Simulation summary

formula; system; functional; remark; mean initial-state N 1s binding-energy shift (relative to the mean line inside the Al0.25Ga0.75N) [eV]; lowest initial-state N 1s binding-energy shift (relative to the mean line inside the Al0.25Ga0.75N) [eV]; highest initial-state N 1s binding-energy shift (relative to the mean line inside the Al0.25Ga0.75N) [eV]
Al0.25Ga0.75N(0001) with an overlayer of Al2O3; model's 36 N atoms bonded to three Ga and one Al in the Al0.25Ga0.75N in a stack; PBEsol on HSE06 geometries; "atoms' shifts narrowly missed their lab check; one small model of the interface; the glass has partly ordered"; -0.02; -0.26; 0.19